{"compound": "RuCo₂NiIrAl₅", "space_group": "Amm2", "method": "hybrid DFT (HSE06)", "net magnetization [μB per atom]": 0.1}
{"compound": "RuCo₅Cu₂", "space_group": "Immm", "system": "+1.5% shear, axes [001] and [100]", "method": "DFT-PBEsol", "net magnetization [μB per atom]": 1.0}
{"compound": "PuPt₂Si₂", "space_group": "P4/nmm", "method": "hybrid DFT (HSE06)", "remark": "not the ground state", "net magnetization [μB per atom]": 1.1}
{"compound": "Co₂Pt", "space_group": "P-3m1", "method": "r²SCAN-L", "net magnetization [μB per atom]": 1.3}
{"compound": "MnAg₉Au₂", "space_group": "P4/mmm", "method": "DFT-PBEsol", "net magnetization [μB per atom]": 0.3}
{"compound": "NiGa2S4", "space_group": "C2/m", "method": "GAM", "net magnetization [μB per atom]": 0.0}
{"compound": "CoPt₆Sn", "space_group": "P4/mmm", "method": "DFT (LDA)", "net magnetization [μB per atom]": 0.4}
{"compound": "WFeIr6", "space_group": "P4/mmm", "method": "DFT (r2SCAN)", "net magnetization [μB per atom]": 0.0}
{"compound": "Ba₂RuCdO₆", "space_group": "Fm-3m", "system": "same cell size and shape as Ba₂RuZnO₆", "method": "DFT (r2SCAN)", "net magnetization [μB per atom]": 0.2}
{"compound": "FeSeO₄", "space_group": "Cmcm", "method": "hybrid DFT (HSE06)", "remark": "not the ground state; doubtful: it relaxed to a cell whose proportions differ from the given one's by over 8%", "net magnetization [μB per atom]": 0.7}
{"compound": "NbMnNi2", "space_group": "I4/mmm", "method": "AM05", "net magnetization [μB per atom]": 0.6}
{"compound": "ScNb₄Fe₅", "space_group": "P4/mmm", "system": "uniaxially strained by +2.4% along [100]", "method": "DFT-PBEsol", "net magnetization [μB per atom]": 0.3}
{"compound": "MnNi6In", "space_group": "P4/mmm", "method": "DFT-PBEsol", "net magnetization [μB per atom]": 0.6}
{"compound": "Fe3Co2Pt6Ni", "space_group": "Amm2", "method": "DFT-PBEsol", "net magnetization [μB per atom]": 1.3}
{"compound": "TaFe2B", "space_group": "Cmcm", "method": "DFT (r2SCAN)", "net magnetization [μB per atom]": 0.9}
{"compound": "L12 UAl₃", "system": "uniaxially strained by +2.25% along [001]", "method": "TM", "remark": "not the ground state", "net magnetization [μB per atom]": 0.6}
{"compound": "FeSn₂", "space_group": "Fddd", "system": "alternating spin-up and spin-down (010) planes", "method": "hybrid DFT (HSE06)", "net magnetization [μB per atom]": 0.0}
{"compound": "FeTi₂S₄", "space_group": "Fd-3m", "method": "optB88-vdW", "net magnetization [μB per atom]": 0.0}
{"compound": "Pt₇Ni", "space_group": "Fm-3m", "system": "uniaxially strained by -1% along [111]", "method": "DFT (r2SCAN)", "net magnetization [μB per atom]": 0.4}
{"compound": "Mg₂CrTaN₄", "space_group": "P2/m", "method": "hybrid DFT (HSE06)", "net magnetization [μB per atom]": 0.0}
{"compound": "C₁₄H₁₂CoN₂O₁₀", "space_group": "P-1", "system": "at 2 gigapascals", "method": "r²SCAN+rVV10", "remark": "doubtful", "net magnetization [μB per atom]": 0.1}
{"compound": "Ti₂V₂SSe₇", "space_group": "P3m1", "method": "DFT (LDA)", "net magnetization [μB per atom]": 0.1}
{"compound": "ScFe₆Ge₄", "space_group": "R-3m", "system": "120° spin structure", "method": "DFT-PBEsol", "net magnetization [μB per atom]": 0.0}
{"compound": "Ti₃MoCo₄", "space_group": "R-3m", "method": "TM", "remark": "doubtful", "net magnetization [μB per atom]": 0.2}
{"compound": "CoAg", "space_group": "R-3m", "system": "(0001) biaxial strain, ε = -0.8%", "method": "hybrid DFT (HSE06)", "remark": "doubtful: the run may have ended in a false, metastable or unconverged electronic or spin state", "net magnetization [μB per atom]": 1.0}
{"compound": "Ba₂Fe₂O₅", "space_group": "P4/mmm", "method": "DFT-PBEsol", "remark": "not the ground state", "net magnetization [μB per atom]": 0.8}
{"compound": "OsTlBr₆", "space_group": "R-3m", "system": "uniaxially strained by +1.5% along [11-20]", "method": "DFT (r2SCAN)", "net magnetization [μB per atom]": 0.0}
{"compound": "Pt₂Fe₅Pd", "space_group": "Imm2", "method": "DFT-PBEsol", "net magnetization [μB per atom]": 1.8}
{"compound": "HfVS₃Se", "space_group": "Pm", "method": "hybrid DFT (HSE06)", "net magnetization [μB per atom]": 0.2}
{"compound": "Pt₂VMo₂Se₁₀", "space_group": "P-3m1", "method": "hybrid DFT (HSE06)", "net magnetization [μB per atom]": 0.1}
{"compound": "Ru₂RhNi₂Co₅", "space_group": "R-3m", "method": "DFT-PBEsol", "net magnetization [μB per atom]": 0.9}
{"compound": "CmPd3", "space_group": "Pm-3m", "system": "+3% uniaxial strain along [110]", "method": "rMS-RPBEl", "net magnetization [μB per atom]": 0.0}